Computed values

| Formula | Symmetry | Case | Method | Remark | Result |
|---|---|---|---|---|---|
| Zr3Zn | I4/mmm | (0 0 1) surface plane | RPBE | - | hydrogen adsorption energy calculated with the RPBE functional -0.94 eV |
| CaHg3Te4 | P-43m | (1 0 0) surface plane | RPBE | relaxed again to a volume 10% larger than its try's | hydrogen adsorption energy calculated with the RPBE functional 1.12 eV |
| Mn23B6 | Fm-3m | (1 1 1) surface plane | RPBE | - | hydrogen adsorption energy calculated with the RPBE functional -0.57 eV; RPBE-calculated adsorption energy E_ads for OH -0.80 eV; relative adsorption energy Ead(H) − Ead(OH) at the RPBE level 0.23 eV |
| Zr5Sn3O | P6_3/mcm | (10-10) surface plane, slab: large | RPBE | - | hydrogen adsorption energy calculated with the RPBE functional -0.97 eV |
| DyCuIn | P-62m | (11-21) surface plane | RPBE | - | hydrogen adsorption energy calculated with the RPBE functional -0.72 eV; sulfur adsorption energy calculated with the RPBE functional -2.56 eV; difference in energy of adsorption (H minus S) at the GGA-RPBE level 1.84 eV |
| titanium(III) sulfide (Ti2S3) | C2/m | (1 0 -1) surface plane | RPBE | - | hydrogen adsorption energy calculated with the RPBE functional 0.47 eV; sulfur adsorption energy calculated with the RPBE functional -0.14 eV; difference in energy of adsorption (H minus S) at the GGA-RPBE level 0.60 eV |
| YMg4Pd2 | P4_2/mnm | (1 1 0) surface plane | RPBE | - | hydrogen adsorption energy calculated with the RPBE functional -0.25 eV; RPBE-calculated adsorption energy E_ads for CO -0.979 eV; relative adsorption energy Ead(H) − Ead(CO) at the RPBE level 0.73 eV |
| V3Te2 | I4/mmm | (0 0 1) surface plane | RPBE | - | hydrogen adsorption energy calculated with the RPBE functional 0.08 eV |
| TiMo3 | Immm | - | RPBE | - | hydrogen adsorption energy calculated with the RPBE functional -0.74 eV |
| Zr2InN | P6_3/mmc | (10-10) surface plane | RPBE | - | hydrogen adsorption energy calculated with the RPBE functional -0.57 eV |
| Ni2Ir | Cmcm | (1 3 1) surface plane | RPBE | - | hydrogen adsorption energy calculated with the RPBE functional -0.49 eV; sulfur adsorption energy calculated with the RPBE functional -1.891 eV; difference in energy of adsorption (H minus S) at the GGA-RPBE level 1.40 eV |
| Er2CuGa | P4/mmm | (102) surface | RPBE | - | hydrogen adsorption energy calculated with the RPBE functional -0.58 eV |
| NpNi2Si2 | I4/mmm | (1 0 3) surface plane | RPBE | - | hydrogen adsorption energy calculated with the RPBE functional -0.36 eV; sulfur adsorption energy calculated with the RPBE functional -2.08 eV; difference in energy of adsorption (H minus S) at the GGA-RPBE level 1.72 eV |
| Pd8Ga2Te | Imma | (0 1 0) surface plane, slab: large | RPBE | - | hydrogen adsorption energy calculated with the RPBE functional -0.46 eV; sulfur adsorption energy calculated with the RPBE functional -1.432 eV; difference in energy of adsorption (H minus S) at the GGA-RPBE level 0.97 eV |
| Hf3V2Ga6 | Pmmn | (1 0 1) surface plane, slab: large | RPBE | - | hydrogen adsorption energy calculated with the RPBE functional -0.89 eV |
| L12-ordered CoNi3 | - | (1 1 1) surface plane | RPBE | - | hydrogen adsorption energy calculated with the RPBE functional -0.35 eV; sulfur adsorption energy calculated with the RPBE functional -1.57 eV; difference in energy of adsorption (H minus S) at the GGA-RPBE level 1.22 eV |
| La5Pd2Sb | I4/mcm | (001) surface | RPBE | - | hydrogen adsorption energy calculated with the RPBE functional -0.65 eV |
| Ag4Ge | I4/m | (1 2 1) surface plane | RPBE | - | hydrogen adsorption energy calculated with the RPBE functional 0.28 eV |
| CoIr3 | Pm-3m | (111) surface, slab: large | RPBE | - | hydrogen adsorption energy calculated with the RPBE functional -0.34 eV; sulfur adsorption energy calculated with the RPBE functional -2.114 eV; difference in energy of adsorption (H minus S) at the GGA-RPBE level 1.77 eV |
| Nb4AlC2 | Cmcm | (130) surface | RPBE | - | hydrogen adsorption energy calculated with the RPBE functional -1.15 eV; RPBE-calculated adsorption energy E_ads for OH -1.588 eV; relative adsorption energy Ead(H) − Ead(OH) at the RPBE level 0.44 eV |
| NiZnAl4 | I4_1/amd | (1 1 2) surface plane | RPBE | - | hydrogen adsorption energy calculated with the RPBE functional -0.23 eV; nitrogen adsorption energy calculated with the RPBE functional -0.33 eV; difference in energy of adsorption (H minus N) at the GGA-RPBE level 0.10 eV |
| Ba2As | I4/mmm | (110) surface | RPBE | - | hydrogen adsorption energy calculated with the RPBE functional -0.42 eV; RPBE-calculated adsorption energy E_ads for CH3 0.70 eV; relative adsorption energy Ead(H) − Ead(CH3) at the RPBE level -1.12 eV |
| Cu2CdSnTe4 | I-4 | (1 1 2) surface plane | RPBE | - | hydrogen adsorption energy calculated with the RPBE functional -0.23 eV; RPBE-calculated adsorption energy E_ads for OOH 3.853 eV; relative adsorption energy Ead(H) − Ead(OOH) at the RPBE level -4.08 eV |
| Pd3Te4 | C2/m | (100) surface | RPBE | - | hydrogen adsorption energy calculated with the RPBE functional 0.48 eV; RPBE-calculated adsorption energy E_ads for CO -0.01 eV; relative adsorption energy Ead(H) − Ead(CO) at the RPBE level 0.50 eV |
| Ca4Ir6O19 | I23 | (1 0 0) surface plane | RPBE | - | hydrogen adsorption energy calculated with the RPBE functional -1.19 eV; RPBE-calculated adsorption energy E_ads for CH3 0.06 eV; relative adsorption energy Ead(H) − Ead(CH3) at the RPBE level -1.24 eV |
| half-Heusler CePdBi | - | (1 0 0) surface plane | RPBE | - | hydrogen adsorption energy calculated with the RPBE functional 0.10 eV |
| Hf5TaC6 | C2/m | - | RPBE | - | hydrogen adsorption energy calculated with the RPBE functional -0.20 eV; difference in energy of adsorption (H minus N) at the GGA-RPBE level -0.21 eV |
| TbCuAs2 | P4/nmm | (102) surface | RPBE | - | hydrogen adsorption energy calculated with the RPBE functional -0.12 eV; RPBE-calculated adsorption energy E_ads for CH3 0.66 eV; relative adsorption energy Ead(H) − Ead(CH3) at the RPBE level -0.77 eV |
| PdCu4 | P4_2/m | (1 2 2) surface plane | RPBE | - | hydrogen adsorption energy calculated with the RPBE functional -0.199 eV |
| Mg2BiN | R-3m | (0001) surface | RPBE | - | hydrogen adsorption energy calculated with the RPBE functional -0.21 eV |
| HfMoZn4 | F-43m | (1 1 1) surface plane | RPBE | - | hydrogen adsorption energy calculated with the RPBE functional -0.79 eV; sulfur adsorption energy calculated with the RPBE functional -2.91 eV; difference in energy of adsorption (H minus S) at the GGA-RPBE level 2.12 eV |
| Hf2WSi2 | P4/mbm | - | RPBE | - | hydrogen adsorption energy calculated with the RPBE functional -1.06 eV |